Task: estimate the LAK + Boltzmann transport with a constant mean free path result for Y$_2$CH$_2$ (P-3m1, #164) (r2SCAN lattice parameters and atomic positions) (remark: not checked against measurements; its Fermi surface is small, so slight doping could change this greatly).
Answer: transverse ordinary magnetoresistance Δρ/ρ$_0$ (three-axis mean, B × mean free path = 100 T·nm) 2.2 %, transverse ordinary magnetoresistance Δρ/ρ$_0$ (three-axis mean, B × mean free path = 1000 T·nm) 160 %, three-axis-averaged longitudinal orbital magnetoresistance at Bλ = 100 T·nm 0.39 % and three-axis-averaged longitudinal orbital magnetoresistance at Bλ = 1000 T·nm 8.5 %

Task: estimate the r2SCAN-D4/SMD//B3LYP-D4 result for Si–Si bond scission in Si(SiH$_3$)$_2$(OH)-SiH$_3$ (Si cluster model) by aqueous F⁻ in the presence of NH$_4$⁺ (associative reaction path, 1 M etchant as a preformed complex, 3 added explicit waters) (remark: this method missed its lab check; the change with temperature is unreliable).
Answer: log10(k$_{Eyring}$/s⁻¹) per bond at 80 °C with 1 mol/L pre-associated etchant 1.1

Q: What does PBE0-D3(BJ)//ωB97X-D3(BJ) give for the gas-phase dissociative electron attachment e⁻ + SbCl2(NHMe) → SbCl2⁻ + NHMe (remark: not checked against measurements; a ground state's spin is unsure)?
A: The thermodynamic energy threshold E$_{thr}$ at 0 K is 0.74 eV.

Q: What does RPBE give for Cl substituting for Al at the Σ5 (210)[001] symmetric tilt grain boundary in RuAl with the CsCl structure (solute concentration at the boundary of 1 atom/1.19 nm²) (remark: not checked against measurements)?
A: The Rice-Wang change in cleavage work per impurity atom (negative when embrittling), impurity at its minimum-energy site on either cleaved surface is -3.65 eV.